Within HISS, the point defect Ga_Ge (next to 5 Ni and 4 Pt) in PtNi₃Ge₂ in P4mm (25% Ga-doped) is found to have a density of states within about 0.4 eV of the Fermi level of 0.156 states/eV per atom.

VBr2I in Cmcm was studied in LDA, where its density of states within about 0.4 eV of the Fermi level equals 0.675 states/eV per atom, its spin polarisation near the Fermi level equals 84.86 % and its largest spin moment on one atom equals 2.066 μB.

Within PBEsol, the point defect Zn_Al (next to 6 Al, 2 Co, 2 Ir and 4 Ni) in IrCoNi₄Al₆ in Fmm2 (1-in-12 replacement) (remark: doubtful: it relaxed to a cell whose proportions differ from the given one's by over 8%) is found to have a density of states within about 0.4 eV of the Fermi level of 0.483 states/eV per atom.

Within PBEsol, the point defect Vac_Ta (q = 0) (site 2 of 3) in Ta₄NbV₃C₈ in Pmm2 (32-atom supercell) is found to have a density of states within about 0.4 eV of the Fermi level of 0.365 states/eV per atom.

Within mBEEF, Nb₈Mn₃Fe₅ in Pm-3m is found to have a density of states within about 0.4 eV of the Fermi level of 0.687 states/eV per atom, a spin polarisation near the Fermi level of 38.54 % and a largest spin moment on one atom of 1.836 μB.

A neutral Sr-on-La antisite in SrLaPt2P2 in P-3m1 (24-atom cell) was studied in PBEsol, where its density of states within about 0.4 eV of the Fermi level equals 0.425 states/eV per atom.

The point defect V_Pd (q = 0) in ScPdSi in P31m (27-atom supercell) was studied in HSE12s, where its density of states within about 0.4 eV of the Fermi level equals 0.416 states/eV per atom.

The point defect Y_Mg (q = 0) in MgLa₂YO in P4/mmm (40-atom supercell) was studied in PBEsol, where its density of states within about 0.4 eV of the Fermi level equals 0.841 states/eV per atom.

Within BLYP, the point defect W_V in rutile VO₂ in P4₂/mnm (25% W-doped) is found to have a density of states within about 0.4 eV of the Fermi level of 0.451 states/eV per atom, a spin polarisation near the Fermi level of 87.91 %, a net spin moment of the cell of 4.986 μB and a largest spin moment on one atom of 1.271 μB.

Ca₇Sn₂GeN₂ in Cmmm was studied in MS1, where its density of states within about 0.4 eV of the Fermi level equals 0.172 states/eV per atom.

The point defect Au_Sc in ScTe in P6₃/mmc (1-in-16 replacement) was studied in r2SCAN, where its density of states within about 0.4 eV of the Fermi level equals 0.641 states/eV per atom.

Within PBEsol, the point defect Pb_Al in Y₃AlN in Pm-3m (1-in-7 replacement) is found to have a density of states within about 0.4 eV of the Fermi level of 0.401 states/eV per atom.

The point defect Mg_Ga (q = 0) in MgPd₅Ga₂ in I4/mmm (32-atom supercell) was studied in MGGAC, where its density of states within about 0.4 eV of the Fermi level equals 0.269 states/eV per atom.

SrCuAlN in P4/nmm was studied in SOGGA11, where its density of states within about 0.4 eV of the Fermi level equals 0.269 states/eV per atom.

The point defect Ir_Pt in NbPtSi in Pnma (1-in-8 replacement) was studied in HSE06, where its density of states within about 0.4 eV of the Fermi level equals 0.392 states/eV per atom.

Pt₂SeS₂Te in P1 was studied in r2SCAN, where its density of states within about 0.4 eV of the Fermi level equals 0.219 states/eV per atom.

Ni₃AgAl₄ in Im-3m was studied in LDA, where its density of states within about 0.4 eV of the Fermi level equals 0.357 states/eV per atom and its energy of mixing from NiAl and AgAl in the Pm-3m structure equals 57.15 meV/atom.

Within PBEsol, Co₂Pd₃Si₁₀ in Immm is found to have a density of states within about 0.4 eV of the Fermi level of 0.213 states/eV per atom.

Within PBEsol, the point defect Mn_V in VZrCN in R-3m (1-in-8 replacement) is found to have a density of states within about 0.4 eV of the Fermi level of 0.425 states/eV per atom, a spin polarisation near the Fermi level of -3.24 %, a net spin moment of the cell of 0.714 μB and a largest spin moment on one atom of 0.562 μB.

The point defect Ag_Cu (q = 0) in AgCu₂ in I4/mmm (27-atom supercell) was studied in HSE06, where its density of states within about 0.4 eV of the Fermi level equals 0.218 states/eV per atom.

Y substituting for Hf in Hf2Si in I4/mcm (1 in 16) was studied in LDA, where its density of states within about 0.4 eV of the Fermi level equals 0.569 states/eV per atom.

Within r2SCAN, a neutral N-on-As antisite in Ti3AsN in Cmcm (30-atom cell) is found to have a density of states within about 0.4 eV of the Fermi level of 0.500 states/eV per atom.

The point defect Hf_Sr (9-fold site) in Sr₂Ir₂InSi in P4mm (1-in-8 replacement) was studied in rev-vdW-DF2, where its density of states within about 0.4 eV of the Fermi level equals 0.533 states/eV per atom.

The point defect Zn_Ni (site 2 of 5) in NbMoNi₁₄ in P4/mmm (1-in-28 replacement) was studied in r2SCAN, where its density of states within about 0.4 eV of the Fermi level equals 0.899 states/eV per atom, its spin polarisation near the Fermi level equals -43.78 %, its net spin moment of the cell equals 5.83 μB and its largest spin moment on one atom equals 0.841 μB.

The point defect Ge_Sb in Ba₆PtSb₂ in P31m (1-in-6 replacement) was studied in HSE06, where its density of states within about 0.4 eV of the Fermi level equals 0.680 states/eV per atom.

Within r2SCAN, In substituting for Ta in Ba2TaNbO6 in Fm-3m (1 in 4) (remark: doubtful) is found to have a density of states within about 0.4 eV of the Fermi level of 0.322 states/eV per atom.

The point defect Zr_Y (6-fold site) in YCo₃Ga₂ in P6/mmm (1-in-6 replacement) was studied in PBEsol, where its density of states within about 0.4 eV of the Fermi level equals 1.033 states/eV per atom, its spin polarisation near the Fermi level equals -22.37 %, its net spin moment of the cell equals 4.112 μB and its largest spin moment on one atom equals 0.695 μB.

Within r2SCAN+D3(BJ), the point defect N_S (site 1 of 4) in 6R-TaS₂ (1-in-16 replacement) (remark: doubtful: the cells may differ in a second way, such as a distortion that only some of them made, so their differences needn't come from the stated change) is found to have a density of states within about 0.4 eV of the Fermi level of 0.444 states/eV per atom.

Within r2SCAN, V substituting for Cr in CrMnAl in I4mm (1 in 9) is found to have a density of states within about 0.4 eV of the Fermi level of 0.589 states/eV per atom.

Within MS-PBEl, La4GeAs2 in I-42d is found to have a density of states within about 0.4 eV of the Fermi level of 0.794 states/eV per atom.

Pd substituting for Cu (next to 3 Ga and 6 La) in LaCuGa in P31m (1 in 18) was studied in HSE06, where its density of states within about 0.4 eV of the Fermi level equals 0.465 states/eV per atom.

Within WC, S substituting for B in AlB2-type VB2 in P6/mmm (1 in 16) is found to have a density of states within about 0.4 eV of the Fermi level of 0.548 states/eV per atom.